| Compound | Symmetry | Case | Method | Remark | Result |
|---|---|---|---|---|---|
| amorphous In-Zn-O with In:Zn = 1:2 | - | O atom (bonded to 4 Zn; 3.44 Å from the defect) at an O vacancy holding one H (charge -1; as H on metal; the missing O was bonded to 3 Zn; nearest metals Zn at 1.7 Å, Zn at 1.7 Å, Zn at 2.8 Å, Zn at 3.1 Å and In at 3.1 Å) | r2SCAN meta-GGA | such values missed their lab check; a learned potential made the glass; it may ionize in a larger cell; metals trap two of the electrons, and in HSE06 such forms are almost never as stable as charge +1; includes a lasting rearrangement of the glass | ¹⁷O quadrupole coupling constant (C_Q) 2.04 MHz; asymmetry parameter η of the electric field gradient tensor 0.84 |
| initially bare InP(110), after adsorbing 0.7 O per nm² | - | reaction H2O(g) → O(surface) + H2(g), 1.47 nm² cell | RPBE//r2SCAN+rVV10 | r2SCAN+rVV10 missed its lab check on metals; this coverage is unstable against its neighbours, or a lower structure was missed | average ΔE of reaction over the coverage range from zero to the present coverage 0.80 eV |
| SiH2I adsorbed on Si-terminated IrSi(011) (axes b < a < c) precovered with 2.5 CH2CHCH2 per nm² | - | in-plane cell area 1.57 nm² | rev-vdW-DF2 | this method missed its lab check on clean surfaces; an adsorbed state may be short-lived | coverage-induced change in adsorption energy from the clean surface (positive if weaker) 0.07 eV |
| luzonite Ga3AlAs4 | P-43m | Te substitutional on As, ordered phase of the alloy, optimal growth conditions for incorporation, chemical potentials of -0.89 eV (Te) and -0.9 eV (As) relative to their elemental references | r2SCAN with HSE06 band edges + a hydrogenic model with r2SCAN's band mass | not checked against measurements | formation energy at the VBM for charge state 0 1.33 eV |
| initially bare β-Si3N4(10-10), then modified (added HF: 0.8 per nm²) | - | recoil ejection of SiF from the surface, kick along the outward normal to the group SiF as a whole, which has 3 Si-N bonds to the surface and whose Si lies 1.58 Å below the highest atom, 1.32 nm² cell at 0 K, one trajectory after a recoil of 15.37 eV | r2SCAN molecular dynamics | - | backward pull on the SiF unit 96.31 fs into the trajectory 0.28 eV/Å |
| aqueous complex formation ([Hf(OH)2(H2O)6]^2+ + C6H6O2 = [Hf(C6H4O2)(H2O)6]^2+ + 2 H2O) | - | ligand, in any protonation state: catecholate | PBE0-D3(BJ)/SMD//B3LYP-D4 with no outer waters | not checked against measurements, and ωB97M-V/SMD's mean absolute error on binding constants is 9.3 log units | log10 equilibrium constant (25 °C) 5.4 |
| tetragonal BaTiO3 | P4mm | interstitial W | DD-RSH-CAM | the perfect host is probably unstable at 0 K; a lower state may be missing; not converged with the cell's size; spin-orbit coupling matters here, and is left out; less sure for a partly filled d or f shell; the guest may have taken a host atom's site; this method missed its lab check | (0/2+) level relative to the valence band maximum 3.76 eV; (0/2+) level's depth below the conduction band minimum 0.56 eV |
| amorphous In-Ga-O with In:Ga = 1:1 | - | O atom (bonded to 2 In and 2 Ga at 1.98 to 2.54 Å), melt-quench model no. 5, without defects | r2SCAN meta-GGA | such values missed their lab check; a learned potential made the glass | ¹⁷O quadrupole coupling constant (C_Q) 2.62 MHz; asymmetry parameter η of the electric field gradient tensor 0.67 |
| hydroxylated w-ZnO(10-10), 3.0 OH_t + 3.0 OH_b + 3.0 H2O per nm² | - | surface O atom (bonded to H and Zn, and to Hf of the adsorbate; donating an H bond to O; 0.1 Å below the adsorbate-free surface's top heavy atom) beside the adsorbed product of the step O-H* + Hf(NEtMe)4 → O-Hf(NEtMe)3* + HNEtMe, at a coverage of 0.75/nm² | PBEsol ΔSCF on r2SCAN+rVV10 geometries | its lab check passed, but had no case like this; the product may have lower forms | O 1s core ionization energy (relative to the vacuum level of the surface with no adsorbate, calibrated using one experimental peak) 535.46 eV; O 1s binding energy shift relative to the substrate peak 0.41 eV |
| single Bi adatom at a square-microfacet (A-type) step on the Ni(111) surface | - | - | transition-state theory on r2SCAN+rVV10 with RPBE's prefactor | this method missed its lab check on barriers; the prefactor is assumed, and may be tenfold off | exchange-mediated step-descent rate per path, 25 °C 9200 s⁻¹; exchange-mediated step-descent rate per path, 100 °C 380000 s⁻¹; exchange-mediated step-descent rate per path, 250 °C 2.7e+07 s⁻¹; exchange-mediated step-descent rate per path, 400 °C 2.8e+08 s⁻¹ |
| nitrogen vacancy near the Al2SiO5/GaN(0001) interface | - | Ga-face GaN(0001)/Al2SiO5, interface no. 1, 1.5 Å on the GaN side | HSE06 hybrid DFT | one site in one model; a metastable level; this method missed its lab check | E(0/-1) − E_V, with E_V of GaN 2.76 eV |
| Se-substituted polar orthorhombic HfO2 (Pca2_1) with Se on 1.56% of the anion sites | - | no external stress, supercell composition Hf32O63Se | DFT (PBEsol) | not checked against measurements | mean electronic dielectric constant 5.29 |
| AlClI3* → AlClI2* + I* step on Al-terminated D0₂₃-ZrAl3(110) | - | - | RPBE//rev-vdW-DF2 | an earlier saddle may be higher | barrier height from the adsorbed reactant to the transition state 0.24 eV |
| wurtzite GaN | P63mc | Li on Ga's site next to Si on Ga's site, in its lowest form at each charge | HSE06 hybrid DFT | not checked against measurements | lowest principal elastic dipole moment at charge -1 and E_F = E_v (positive sign: defect expands the lattice) -6.9 eV; middle principal elastic dipole moment at charge -1, Fermi level at VBM (sign convention: positive expands the crystal) -6.5 eV; highest elastic dipole principal value for the defect with charge -1, Fermi level at the top of the valence band (expansion positive) -3.9 eV |
| MgZn7Se8 | F-43m | B in an interstitial position, ordered alloy | DD-RSH-CAM | - | nearest-neighbour distance d_NN of B (neighbour: Zn), charge +1 1.96 angstrom; nearest-neighbour distance d_NN of B (neighbour: Se), charge 0 1.86 angstrom; nearest-neighbour distance d_NN of B (neighbour: Se), charge -1 1.94 angstrom |
| Si-H oxidation in SiH(GeH3)(OH)-H (SiGe model cluster) by CH3COOOH(aq) | - | explicit solvation by 3 further H2O, 1 mol/L etchant, a pathway other than the lowest identified, oxidation proceeding in one step | ωB97M-V/SMD//B3LYP-D4 | this method missed its lab check; probably too high, as this functional overestimates saddles with a long O-O bond | Gibbs energy of activation at 25 °C taken as the largest increase from the reactants or any preceding minimum 133.4 kJ mol⁻¹ |
| rutile (titanium dioxide) | - | missing O atom, overall spin moment 1 μB when the defect charge is +1, 2 μB when it is 0 | HISS | depends on the cell's size; from an extrapolated curve; such values missed their lab check | E_rel (q = 0, from the q = +1 geometry) 1.07 eV; Huang-Rhys parameter for charge state 0, from the relaxed geometry of charge state +1 16 |
| Zr adatom on free-standing O-doped 1H-MoSe2 monolayer (one upper-face Se replaced by O) | - | at its most stable site | r2SCAN+rVV10 | a lower state that displaces an atom of the sheet isn't counted | height relative to the layer mid-plane (negative below) 2.04 angstrom; electrons lost by Zr according to Bader charge analysis 1.71 e; local magnetic moment on the Zr atom from Hirshfeld partitioning 0.00 μ_B; total spin magnetic moment 0.0 μ_B; nearest-neighbor Zr–O distance 1.90 angstrom; nearest-neighbor Zr–Se distance 2.61 angstrom |
| WO(CH3)Cl3 + Al(CH3)3 → WO(CH3)2Cl2 + Al(CH3)2Cl (gas-phase ligand exchange) | - | - | r2SCAN-D4//ωB97X-D3(BJ) | not checked against measurements | enthalpy of reaction at 298 K -52.2 kJ mol⁻¹ |
| corundum-type gallium oxide | - | Cl substitutional on O, 1×10²⁰ cm⁻³ of defects in the +1 charge state, neglecting phonon-carrier scattering | r2SCAN + T-matrix and Boltzmann transport | this method missed its lab check on dopants that give free carriers; the defect's scattering is probably a little low | κ_L (⊥ c, 300 K) 14.6 W/m·K; lattice thermal conductivity along the c axis at room temperature 15.4 W/m·K |
| structurally distorted (100)-oriented cubic TaN with a bare surface | - | C atom (bonded to 2 C and 2 Co) of intact adsorbed dicobalt hexacarbonyl tert-butylacetylene, at a coverage of 0.65/nm² | r2SCAN on r2SCAN+rVV10 geometries | the thin slab distorts; the surface is metastable, as it has a lower form; a lower magnetic state wasn't used; partly dissociated, with a bond stretched by over 18% | C Bader charge (ground state) -0.27 e; QTAIM charge of C in the presence of the core hole, including the hole's charge -1.21 e; extra electrons in the adsorbate's Bader volumes with the core hole relative to the ground state (overestimate of charge transfer) 0.81 |
| splitting of Si(CH3)(OH)2–OSi(OH)3 (a cluster mimicking low-k organosilica) at the Si–O bond by H3PO4 and H3O⁺ acting together in water | - | extra explicit H2O: 3, etchant: 1 mol/L, preassociated, mechanism: associative, path: alternative to lowest found | PBE0-D3(BJ)/SMD//B3LYP-D4 | this method missed its lab check | Gibbs energy of activation at 25 °C taken as the largest increase from the reactants or any preceding minimum 80.5 kJ mol⁻¹ |
| amorphous In-Zn-O with In:Zn = 5:1 | - | O atom (bonded to 3 In; to 4 In without the defect; 2.38 Å from the defect) at an O vacancy (charge +2; the missing O was bonded to 4 In; nearest metals In at 2.1 Å, In at 2.4 Å, In at 2.6 Å, In at 3.1 Å and In at 3.1 Å) | LAK on r2SCAN geometries | such values missed their lab check; a learned potential made the glass | ¹⁷O quadrupole coupling constant (C_Q) 5.27 MHz |
| α-quartz SiO2 | P3221 | Hf on Si's site next to N on O's site, charge +1, spin 1, about C1 symmetry, nucleus: N with 1 Si at 1.81 Å and 1 Hf at 2.33 Å, part of the defect and with the most spin | r2SCAN on HSE06 geometries | - | C_Q(¹⁴N) -4.66 MHz; local spin population from Voronoi analysis 1.818 electrons |
| SiIOC(CH3)(CHC(CH3)(O))(ads) → acac(ads) + SiI(ads) on ScSi(010) with Sc/Si termination (axes c < a < b) | - | acac: acetylacetonate | RPBE//rev-vdW-DF2 | not checked against measurements | reaction energy with each species adsorbed separately -0.99 eV |
| Cd-doped wurtzite ZnS with Cd on 41.7% of cation sites | - | fully relaxed Zn28Cd20S48 supercell, one special quasi-random structure | HSE06 hybrid DFT | not checked against measurements | ε_⊥(0) relative to c at fixed strain 8.43; low-frequency dielectric constant for E ∥ c, clamped cell 8.96; high-frequency dielectric constant perpendicular to the c axis 5.10; high-frequency dielectric constant parallel to the c axis 5.20 |
| amorphous In-Ga-O with In:Ga = 2:1 | - | O atom (neighbours Ga at 1.84 Å (which has 4 O), In at 2.18 Å (6 O), In at 2.20 Å (5 O); 2.19 Å from the defect) at an O vacancy (charge +2; the missing O was bonded to 2 In and 1 Ga; nearest metals In at 2.0 Å, In at 2.1 Å, Ga at 2.4 Å, In at 2.9 Å and Ga at 3.4 Å) | r2SCAN with a full core hole | such values missed their lab check; a learned potential made the glass; includes a lasting rearrangement of the glass | O K-edge onset energy relative to that of the same atom in the defect-free cell 0.07 eV; centre-of-gravity shift of the O K-edge absorption spectrum with respect to the same atom in the defect-free cell -0.51 eV |
| platinum (Pt) | Fm-3m | Ru on Pt's site at the coherent twin boundary on (111) | r2SCAN meta-GGA | not checked against measurements | segregation energy at the site closest to the fault plane (negative = bound) -0.003 eV; minimum segregation energy among sites near the fault, negative if attractive -0.016 eV |
| O vacancy near the interface of m-ZrO2(001) on a-SiO2 | - | 4.6 Å into the amorphous SiO2 from interface 2, at a site bonded to 2 Si, Fermi level at the VBM of monoclinic ZrO2, against O2 molecules | r2SCAN meta-GGA | one site in one model; not converged with the cell's size; not checked against measurements | ΔH_f (q = +2) 2.77 eV |
| rhodium (Rh) | Fm-3m | cleavage through a sheet of Mo on Rh sites in the (111) plane, Mo coverage 4.0 atoms nm⁻² or 1 per 4 primitive 1×1 cells, no net cell charge, cleavage through a 2.19 Å interlayer gap | r2SCAN+rVV10 on r2SCAN geometries | not checked against measurements; r2SCAN probably overstates the clean faces' magnetism | relaxed cleavage energy (sum over both faces) 5.59 J/m² |
| monoclinic hafnium oxide | P2_1/c | pair made of a S substitutional on O and a Ca substitutional on Hf, charge -1, spin 1/2, on the O site with 3 Hf at a mean 2.08 Å, about C1 symmetry, nucleus: O with 3 Hf at 2.09 to 2.20 Å and 1 Ca at 2.35 Å, 2.94 Å from the atom with the most spin | DD-PBE0 on HSE06 geometries | this charge is never the stable one | isotropic part of the ¹⁷O hyperfine tensor -13.3 MHz; A_dip(¹⁷O) (A∥ = A_iso + 2A_dip) -5.54 MHz; ¹⁷O nuclear quadrupole coupling e²Qq/h 0.64 MHz; local spin population from Voronoi analysis 0.037 electrons |
| gas-phase proton-transfer reaction Ta(CH3)3Cl2 + CH3CH2OH → Ta(CH3CH2O)(CH3)3Cl + HCl | - | - | transition-state theory with Eckart tunneling on ωB97M-V//ωB97X-D3(BJ) | this method missed its lab check on rates | log10 rate constant (cm3 molecule-1 s-1, 100 °C, high-P limit) -17.5; log10 rate constant (cm3 molecule-1 s-1, 200 °C, high-P limit) -17.0; log10 rate constant (cm3 molecule-1 s-1, 300 °C, high-P limit) -16.6; log10 rate constant (cm3 molecule-1 s-1, 400 °C, high-P limit) -16.3 |